Compound, Symmetry, Case, Theory, Remark, Result
Sn3Se2Te, #164, -, PET-OMAD-S (machine-learned potential), -, average volume per atom 28 Å³/atom
PdPtTa4S4Se8, -, 2D sheet, PBEsol, doubtful, electron work function 5.4 eV
rutile germanium oxide, -, "(100) face, 8.9 Å thick", PBEsol, -, specific surface energy 1.0 J/m2
W3MoSi8, Immm, "(010) surface, 7.9 Å film", vdW-DF-cx, -, electron work function 4.5 eV
HfTi3N4Cl4, #35, "2D sheet, 1-layer slab", LDA, doubtful: it includes the strain energy of another functional's geometry, enthalpy of formation -2.1 eV per atom
hexagonal lithium peroxide, #194, "(11-20) face, 6.3 Å thick", PET-OMAD-S (machine-learned potential), -, specific surface energy 0.9 J/m2
TiVSi4, P21/m, "W substituting for V, 1 in 4", LAK, -, mean density of states in a window of roughly ±0.4 eV centred on EF 0.432 states/eV per atom
In2AlSb3, I-4m2, "(100) surface, 9.2 Å film", LDA, -, VBM depth below vacuum 4.7 eV
BaSrTi2O6 (BST50), #107, "neutral missing oxygen atom (6-fold site), 40-atom supercell, referenced to the pure elements", SevenNet-0 (machine-learned potential), -, E_f 4.8 eV
B3SbAs2, #44, "(010) face, 10.5 Å thick", SCAN, doubtful: it includes the strain energy of another functional's geometry, specific surface energy 1.7 J/m2
TiMoN2, #187, "(11-20) face, 5.7 Å thick", LDA, doubtful: it includes the strain energy of another functional's geometry, specific surface energy 3.2 J/m2
BaPbSn2O6, #225, -, PBEsol, doubtful, average high-frequency dielectric constant 5.607